formula & space group & system & theory & modulus of rigidity (G) [GPa] & modulus of elasticity in tension [GPa] & lab value \\
\hline
scheelite-type yttrium orthovanadate & - & - & r²SCAN & 64 & 170 & YVO4 (I41/amd): Young's modulus 133 GPa \\
VCr4Al2C3 & R-3m & - & r²SCAN & 114 & 274 & - \\
Ni3CuBe2Si2 & P-4m2 & - & r²SCAN & 72 & 194 & - \\
Ce2AuN2Br & P21/m & - & r²SCAN & 36 & 93 & - \\
Be4Pt4Ca & I4/mmm & - & r²SCAN & 59 & 158 & - \\
Al2NiFeSi & P3m1 & - & r²SCAN & 95.6 & 237 & - \\
Ag2BaGe2 & I4/mmm & - & r²SCAN+rVV10 & 37 & 94 & - \\
sodium silanide & P6_3mc & - & r²SCAN & 2 & 7 & - \\
Ga2Eu & Cmmm & - & r²SCAN & 38 & 91 & - \\
Be3Sc5B12 & P-6m2 & - & PBE & 187 & 420 & - \\
Rb2O2 & P63/mmc & no spin & r²SCAN & 14 & 36 & - \\
Ti2AlCsO6 & Immm & - & r²SCAN+rVV10 & 33.2 & 88.2 & - \\
Bi3Sn3Pt2 & R-3 & - & r²SCAN & 27 & 73 & - \\
Be2SrK2F8 & R-3m & - & r²SCAN & 22 & 59 & - \\
SrNiIn2 & Cmcm & - & r²SCAN & 30 & 75 & - \\
GaBe2PTe2 & P3m1 & - & r²SCAN & 47 & 114 & - \\
Mn2VSb3 & P6_3/mmc & - & r²SCAN & 37 & 95 & - \\
CrBa2O3I & P4/nmm & - & r²SCAN+rVV10 & 30.8 & 75.8 & - \\
ZnLuSi & I4_1md & - & r²SCAN & 65 & 160 & - \\
HgTl2SiTe4 & I-42m & - & r²SCAN+rVV10 & 12.8 & 33.3 & - \\
ZnCsSb & P6_3/mmc & - & r²SCAN+rVV10 & 19 & 48 & - \\
chromium monoboride & Pnma & - & PBE & 175 & 440 & - \\
sulvanite-type copper tantalum telluride & - & - & r²SCAN+rVV10 & 25 & 61 & - \\
layered perovskite Ti3La2Rb2O10 & - & - & r²SCAN & 53 & 136 & - \\